tetragonal AlSnIr2Fe2Ti2 [P-4m2, #115], -3% uniaxial deformation along [110]; GGA-PBEsol; net moment: 0.12 μB per atom
hexagonal GaInS3 [P6_1, #169], P = 1.5 GPa; r²SCAN; mean electron mass: 0.25 electron masses